First-principles data

Ta$_3$Fe$_3$Co$_5$Sn in Cm by r2SCAN meta-GGA (remark: doubtful: it includes the strain energy of another functional's geometry) → excess enthalpy over a mechanical mixture of R3m Ta$_3$Fe$_8$Sn and R3m Ta$_3$Co$_8$Sn 0.927 meV atom⁻¹